## Si(100)-(2×1):Cl with one Cl on each dimer atom, etch step (*Si)2SiCl2 + Cl(g) → (*Si)SiCl3 + *Si• (Cl• breaking the Si-Si back bond; once the site has reacted with 1 Cl2), A = 1.18 nm² per surface cell
r²SCAN+rVV10 results
remark: includes the strain of a crowded layer; the saddle may be that of another motion
zero-point correction to the activation barrier from the adsorbed state: 0.01 eV

## amorphous In-Ga-Zn-O (In:Ga:Zn = 1:1:2), O vacancy holding one H (charge 0; with one electron trapped on metals)
HSE06 on r²SCAN geometries results
remark: not checked against measurements; a learned potential made the glass; such forms are almost never the stable ones; most sites may ionize in a larger cell
standard deviation σ of the entire electron paramagnetic resonance spectrum due to indium, gallium and hydrogen hyperfine splittings, mean of 12 sites: 339.8 mT
minimum standard deviation of the full EPR spectrum due to In, Ga and H hyperfine coupling among 12 sites: 19.4 mT
rms width of the whole ESR spectrum from In, Ga and H hyperfine splittings (largest of 12 sites): 663.7 mT
SD (1σ) of the rms width of the whole EPR hyperfine pattern (In, Ga and H nuclei, 12 sites): 219.3 mT